[r2SCAN ΔSCF on r2SCAN+rVV10 geometries] surface-hydroxylated m-HfO2(-111) (2.3 OH_t and 2.3 OH_br per nm²), surface Hf atom (bonded to 6 O, and to O of the adsorbate; 1.8 Å below the adsorbate-free surface's top heavy atom) beside the adsorbed product of the step (O)2Hf(C5H5)(NMe2)* + H2O → (O)2Hf(C5H5)(OH)* + HNMe2 (earlier: HfCp(NMe2)3 binds at O-H and loses NMe2 as HNMe2, then the grafted group loses NMe2 as HNMe2 to another O-H), coverage = 0.76/nm2 (remark: its lab check passed, but had no case like this; its calibration, in a metal, may not carry over; the product may have lower forms; less sure for a transition metal in a compound): Hf 4f7/2 XPS binding energy referred to the vacuum level of the surface before adsorption and calibrated to a single measured peak = 21.42 eV